Simulation summary

Within HSE06 on r²SCAN geometries, an O atom (bonded to 3 Zn at 1.93 to 1.96 Å) in low-density amorphous structure of InGaZnO4 at 5.24 grams per cubic centimetre (quenched, defect-free, sample ID 5) (remark: such values missed their lab check; a learned potential made the glass) is found to have a ¹⁷O C_Q of -3.19 MHz.